The bound S–vacancy pair, with the vacancy on the C site, in TiC (Fm3̄m) (S coordinated by 6 Ti) was studied in r2SCAN meta-GGA, where its minimum S-Ti distance equals 2.31 Å and its distance from S to the nearest ideal C lattice site (vacant) equals 0.00 Å.